Computed values

According to r2SCAN+rVV10 with HSE06 band edges, nitrogen on the selenium site (N(Se)) in GePdS2Se in C2/m, #12 (growth conditions most conducive to defect formation) has an E_form (E_F at midgap) of 3.25 eV.

According to r2SCAN with HSE06 band edges, nitrogen on the selenium site (N(Se)) in olivine-type GeMg2Se4 (4c site (0.07, 0.25, 0.75)) (remark: further charges may be stable) has a 0–0 transition energy for electron capture starting from charge state 0 of 1.81 eV, a relaxation energy E_rel (electron capture, initial charge 0) of 0.68 eV, an average phonon energy for electron capture in charge state 0 of 22 meV, a lower limit on the Huang–Rhys factor for electron capture by a center of charge 0 of 30.3, a configuration-coordinate crossing-point barrier for electron capture by the 0 charge state of 0.47 eV and a photoluminescence peak energy for radiative recombination of a conduction-band electron with the defect in charge state 0 of 1.13 eV.